vdW-DF run on (010) NiAgAl2 surface [C2/m], film 7.1 angstroms in thickness (remark: doubtful: it includes the strain energy of another functional's geometry) finished: surface energy = 1.16 J/m2
PET-OMAD-S (machine-learned potential) run on Sc2Ge2S5 [P-3m1], sheet, 1 layer thick (remark: doubtful: it includes the strain energy of another functional's geometry) finished: formation energy = -1.15 eV/atom
r2SCAN meta-GGA run on NbO [Pm-3m], Ta_Nb center, site fraction 1/12 finished: density of states within about 0.4 eV of the Fermi level = 0.350 states/eV per atom
r2SCAN meta-GGA run on Pb4SSeTe2 [P-1] finished: volume = 31.1 Å³/atom